Crystal  Symmetry  Case  Functional  Result  observed
Cd4TeSe3  No. 25  -  r²SCAN+rVV10  density 5.66 g/cm³; energy above competing phases 8 meV/atom; cohesive energy 2.64 eV/atom  -
RbSi2O4(OH)  No. 12  -  DFT-r2SCAN  density 2.79 g/cm³; energy above competing phases -12 meV/atom; cohesive energy 5.53 eV/atom  -
YNiAl5  No. 123  -  DFT-r2SCAN  density 3.91 g/cm³; energy above competing phases 42 meV/atom; cohesive energy 4.30 eV/atom; states at Fermi level 0.29 per eV per atom  -
Na2Mg(SO4)2  No. 147  -  DFT-r2SCAN  density 2.56 g/cm³; energy above competing phases 15 meV/atom; cohesive energy 4.53 eV/atom  -
ZnTi5N6  No. 12  -  DFT-r2SCAN  density 5.64 g/cm³; energy above competing phases 56 meV/atom; cohesive energy 6.08 eV/atom; states at Fermi level 0.36 per eV per atom  -
NaCa2IO6  No. 14  -  r²SCAN+rVV10  density 4.33 g/cm³; energy above competing phases -38 meV/atom; cohesive energy 4.46 eV/atom  -
Rb3YF6  No. 139  -  DFT-r2SCAN  density 3.25 g/cm³; energy above competing phases 113 meV/atom; cohesive energy 4.62 eV/atom  -
ScHf2N3  No. 164  -  DFT-r2SCAN  density 10.68 g/cm³; energy above competing phases 11 meV/atom; cohesive energy 7.22 eV/atom; states at Fermi level 0.24 per eV per atom  -
MnAl3  No. 139  no spin  DFT-r2SCAN  density 4.16 g/cm³; cohesive energy 3.52 eV/atom; states at Fermi level 1.255 per eV per atom  MnAl3 (phase not stated): density 3.896 g/cm³ (X-ray)
Li2Mn(CO3)(PO4)  No. 2  -  r²SCAN+U  density 2.85 g/cm³; energy above competing phases 16 meV/atom  -
rock salt NaCl  No. 225  -  r²SCAN+rVV10  density 2.25 g/cm³; energy above competing phases -508 meV/atom; cohesive energy 3.37 eV/atom  density 2.164 g/cm³ (from X-ray lattice constant), cohesive energy 640.15 kJ/mol (298 K)
Al6C3N2  No. 166  -  DFT-r2SCAN  density 3.04 g/cm³; energy above competing phases 101 meV/atom; cohesive energy 5.54 eV/atom  density 3.076 g/cm³ (X-ray density, X-ray diffraction)